formula, system, theory, remark, result
SiO2/Si0.75Ge0.25(001) strained to Si, "O atom (bonded to 2 Si at 1.61 to 1.67 Å with an angle of 131°; 3.1 Å from the defect's centre; 1.5 Å into the amorphous SiO2 from the interface) at a Si dangling bond (backed by two Si and one Ge, a centre of the Pb family) (charge -1; 0.7 Å into the Si0.75Ge0.25 from the interface) in a stack", PBEsol ΔSCF on HSE06 geometries, atoms' shifts narrowly missed their lab check; one small model of the interface; the alloy is an ordered stand-in, EB − ⟨EB⟩ for O 1s (average taken inside the amorphous SiO2 without the defect) -1.42 eV; initial-state O 1s CLS vs. the mean line of the defect-free a-SiO2 interior -0.53 eV; final-state relaxation component of the oxygen 1s photoemission shift from the average line inside the amorphous SiO2 before the defect is introduced -0.89 eV
hydroxylated monoclinic HfO2 (001) facet with 7.6 μ-OH groups per nm², "O atom (bonded to H and C; donating an H bond to O) of intact adsorbed HCOOH, adsorbate coverage of 0.95 per nm²", PBEsol ΔSCF on r²SCAN+rVV10 geometries, "not checked against measurements; at best metastable, as a reacted form is lower", O 1s BE shift (ref. O bound to H and C in HCOOH gas) -1.70 eV